First-principles data

We ran PBEsol on MgCu2SnTe4 (P-42m) (remark: doubtful: the average over energy may be far from the value at the Fermi level itself, and can even change the other way) and found that its density of states within about 0.4 eV of the Fermi level is 0.225 states/eV per atom.

When carbon-site oxygen (O_C) (site 1 of 2) in WNb4C2N3 (P3m1, #156) (1 in 8) is calculated with PBEsol, the density of states within about 0.4 eV of the Fermi level is 0.275 states/eV per atom.

We ran vdW-DF2 on Hf3Ge2 (P4/mbm, #127) and found that its density of states within about 0.4 eV of the Fermi level is 0.666 states/eV per atom.

We ran r2SCAN+rVV10 on W2Nb (P2_1/m, #11) and found that its density of states within about 0.4 eV of the Fermi level is 0.443 states/eV per atom.

When CoV15 (Cmmm, #65) is calculated with r2SCAN, the density of states within about 0.4 eV of the Fermi level is 1.384 states/eV per atom.

When L12 NbRu3 (Pm-3m) is calculated with HSE06, the density of states within about 0.4 eV of the Fermi level is 0.849 states/eV per atom.

We ran HSE06 on Ta6SbAs8P3 (Cm, #8) (middle pair) and found that its density of states within about 0.4 eV of the Fermi level is 0.095 states/eV per atom.

When a neutral Nb-on-Ta antisite in TaNbPd (P4/nmm) (24-atom cell) is calculated with r2SCAN+SOC, the density of states within about 0.4 eV of the Fermi level is 0.743 states/eV per atom.

When iron-site osmium (Os_Fe) in FeRuBa2O6 (Fm-3m, #225) (1 in 4) is calculated with v2-sregTM (remark: not the ground state; doubtful), the density of states within about 0.4 eV of the Fermi level is 0.341 states/eV per atom, the spin polarisation near the Fermi level is -13.54 %, the net spin moment of the cell is 22.41 μB and the largest spin moment on one atom is 3.812 μB.

When Sn substituting for Al (site 3 of 5) in Ba2Al7Ge (P-4m2) (1 in 28) is calculated with r2SCAN+rVV10+SOC, the density of states within about 0.4 eV of the Fermi level is 0.255 states/eV per atom.

We ran HSE06 on cobalt-site hafnium (Hf_Co) in L12-ordered Pt3Co (1 in 8) and found that its density of states within about 0.4 eV of the Fermi level is 0.550 states/eV per atom, its spin polarisation near the Fermi level is -1.42 %, its net spin moment of the cell is 23.66 μB and its largest spin moment on one atom is 2.528 μB.

When a neutral Mg-on-Sn antisite in MgLaSn (P4/nmm) (24-atom cell) is calculated with HSE06, the density of states within about 0.4 eV of the Fermi level is 0.638 states/eV per atom.